compound  system  method  remark  result
(100)-oriented aluminum with 0.8 × 10¹⁴ fluorine atoms/cm² added to its bare surface  recoil ejection of F from the surface, kick along the outward normal to the F atom, which has 2 F-Al bonds to the surface and is outermost, 1.27 nm² cell at 0 K  r²SCAN  this method missed its lab check on differences between elements' cohesive energies  unrelaxed removal energy of neutral F (all atoms fixed) 5.24 eV
bare tetragonal SrTiO3(001), TiO2-ended  recoil ejection of O from the surface, kick along the outward normal to the O atom, which has 2 O-Sr and 2 O-Ti bonds to the surface and is outermost, 1.21 nm² cell at 0 K  RPBE on r²SCAN geometries  not checked against measurements  unrelaxed removal energy of neutral O (all atoms fixed) 8.08 eV
amorphous HfO₂ with 6.7 OH per nm², then with OH replaced by Cl at 6.7 per nm²  recoil ejection of HfCl from the surface, kick along the outward normal to the group HfCl as a whole, which has 2 Hf-O and 3 Hf-Cl bonds to the surface and whose Hf lies 2.37 Å below the highest atom, 1.19 nm² cell at 0 K  r²SCAN+rVV10 on r²SCAN geometries  not checked against measurements; a learned potential made the glass  neutral HfCl removal energy at frozen geometry 18.10 eV
(110)-oriented copper with 8.4 × 10¹⁴ nitrogen atoms/cm² added to its bare surface  recoil ejection of N from the surface, kick along the outward normal to the N atom, which has 4 N-Cu bonds to the surface and is outermost, 0.72 nm² cell at 0 K  RPBE on r²SCAN geometries  the same calculation in r2SCAN missed its lab check on differences between elements' cohesive energies  unrelaxed removal energy of neutral N (all atoms fixed) 4.90 eV